Simulation summary

When AlAgSe₂ (space group P3m1, trigonal) is calculated with LDA, the hole effective mass mh* harmonically averaged over directions is 0.496 m_e.